Computed values

As-substituted ZnSe (F-43m, Se-site dopant fraction 6.25%, dopant concentration 1.4×10²¹ cm⁻³), neutral dopants arranged periodically, fixed undoped r2SCAN cell, without spin-orbit interaction by DFT (r2SCAN) (remark: not checked against measurements) => spectral weight retained by the unfolded band at EF 60 %, site-projected band weight on As (Fermi surface) 19 %, site-projected band weight at the Fermi surface (replaced atom, before doping) 4.8 %